According to PBE, Sr2PtTeO6 (space group #87) (under biaxial strain of -0.75% in the (100) plane) has an energy relative to the unstrained structure of 1.094 meV per atom and an average in-plane stress (tensile positive) of -1.660 GPa.
At the SevenNet-l3i5 (machine-learned potential) level, PdNi2 (space group #71) (under biaxial strain of -2% in the (010) plane) shows an energy relative to the unstrained structure of 4.073 meV per atom and an average in-plane stress (tensile positive) of -2.725 GPa.
According to SevenNet-0 (machine-learned potential), Fe5Pt3Ni2 (space group #123) (under biaxial strain of -1.5% in the (100) plane) has an energy relative to the unstrained structure of 4.842 meV per atom and an average in-plane stress (tensile positive) of -3.899 GPa.
According to PBE, MgCdSe2 (space group #160) (under biaxial strain of +1% in the (10-10) plane) has an energy relative to the unstrained structure of 1.172 meV per atom and an average in-plane stress (tensile positive) of 0.662 GPa.
At the PBE level, HfZr2SnO8 (space group #38) (under biaxial strain of -0.5% in the (010) plane) shows an energy relative to the unstrained structure of 0.488 meV per atom and an average in-plane stress (tensile positive) of -1.115 GPa.
According to rigid-ion Morse (force field), Ba3ZrTi2O9 (space group Cmm2) (+1.6% biaxial strain in the (100) plane) (remark: doubtful) has an energy relative to the unstrained structure of 7.147 meV per atom and an average in-plane stress (tensile positive) of 5.191 GPa.
At the PET-OMAD-S+D3(BJ) (machine-learned potential) level, W2Mo2Se7Te (space group #6) (under biaxial strain of +2% in the (001) plane) shows an energy relative to the unstrained structure of 10.54 meV per atom and an average in-plane stress (tensile positive) of 4.243 GPa.
According to PET-OMat-S (machine-learned potential), tetragonal Nb4N3 (biaxially strained by +3% in the (100) plane, cell otherwise fixed) has an energy relative to the unstrained structure of 39.99 meV per atom and an average in-plane stress (tensile positive) of 15.88 GPa.
According to PET-OMat-S (machine-learned potential), TiW2NbSi4 (space group #25) (uniaxially strained by +2.4% along [100], zero transverse strain) has an energy relative to the unstrained structure of 5.074 meV per atom and an axial stress under uniaxial loading (tensile positive) of 4.258 GPa.
At the GFN1-xTB (tight binding) level, SiGe3 (space group P3m1) (-0.75% biaxial strain in the (0001) plane) shows an energy relative to the unstrained structure of 1.310 meV per atom and an average in-plane stress (tensile positive) of -1.189 GPa.
At the PBEsol level, HgGa2S4 (space group #40) (biaxially strained by +2.4% in the (001) plane, cell otherwise fixed) shows an energy relative to the unstrained structure of 5.847 meV per atom and an average in-plane stress (tensile positive) of 1.797 GPa.
At the MACE-MPA-0 (machine-learned potential) level, FeNiB (space group Fmmm) (-1.5% biaxial strain in the (100) plane) shows an energy relative to the unstrained structure of 6.049 meV per atom and an average in-plane stress (tensile positive) of -7.418 GPa.
According to PET-OMat-S+D3(BJ) (machine-learned potential), WMoS2Te2 (space group #156) (under biaxial strain of +3% in the (0001) plane) has an energy relative to the unstrained structure of 24.84 meV per atom and an average in-plane stress (tensile positive) of 6.196 GPa.
At the PBEsol level, a 2D slab of InGaSe2 (uniaxial strain of +1% parallel to the shortest primitive vector) shows an energy relative to the unstrained structure of 0.480 meV per atom and a uniaxial stress (tension positive) of 0.549 N/m.
At the PET-MAD-S 1.6 (machine-learned potential) level, LaTiAl4 (space group #191) (ε_[11-20] = +1.5%, uniaxial) shows an energy relative to the unstrained structure of 1.444 meV per atom and an axial stress under uniaxial loading (tensile positive) of 1.512 GPa.
At the PBE level, GaAl6As6Sb (space group #160) (under biaxial strain of -1.5% in the (0001) plane) shows an energy relative to the unstrained structure of 5.086 meV per atom and an average in-plane stress (tensile positive) of -2.241 GPa.
At the PBEsol level, pyrite-type OsSe2 (under biaxial strain of -2.4% in the (001) plane) (remark: doubtful) shows an energy relative to the unstrained structure of 28.93 meV per atom.
At the PET-OMAD-S (machine-learned potential) level, MgCd3O4 (space group P3m1) (+1% uniaxial strain along [0001], other dimensions held) shows an energy relative to the unstrained structure of 0.721 meV per atom and an axial stress under uniaxial loading (tensile positive) of 1.516 GPa.
According to PET-MAD-S 1.6 (machine-learned potential), Li9Sn4 (space group P63/mmc) (-0.8% biaxial strain in the (0001) plane) has an energy relative to the unstrained structure of 0.626 meV per atom and an average in-plane stress (tensile positive) of -0.671 GPa.
According to PET-OMat-S (machine-learned potential), Ta3NbV2N6 (space group #150) (under biaxial strain of +0.8% in the (0001) plane) has an energy relative to the unstrained structure of 2.738 meV per atom and an average in-plane stress (tensile positive) of 4.882 GPa.
At the r²SCAN level, thiogallate-type CdAl2S4 (under biaxial strain of +2.4% in the (110) plane) shows an energy relative to the unstrained structure of 6.745 meV per atom and an average in-plane stress (tensile positive) of 2.058 GPa.
According to MEAM (force field), 27R-SiC (space group R3m) (+1.5% uniaxial strain along [0001]) has an energy relative to the unstrained structure of 3.794 meV per atom and an axial stress under uniaxial loading (tensile positive) of 7.672 GPa.
At the GFN1-xTB (tight binding) level, Ga3AlP3As (space group #38) (ε_[100] = -1.2%, uniaxial) shows an energy relative to the unstrained structure of 0.967 meV per atom and an axial stress under uniaxial loading (tensile positive) of -1.184 GPa.
At the PET-MAD-S 1.6 (machine-learned potential) level, ferroelectric LiNbO3 (space group R3c) (+3% biaxial strain in the (0001) plane) shows an energy relative to the unstrained structure of 11.91 meV per atom and an average in-plane stress (tensile positive) of 5.574 GPa.